First-principles data

With hybrid DFT (HSE06), we obtain for an O vacancy near the interface of SiO2 on Si0.75Ge0.25(001) strained to Si (0.2 Å into the Si0.75Ge0.25 from interface 2, at a site bonded to 2 Si) (remark: one site in one model; shallow levels aren't counted) a thermodynamically stable charge state for all Fermi levels in the Si<sub>0.75</sub>Ge<sub>0.25</sub> gap of 0.00 e.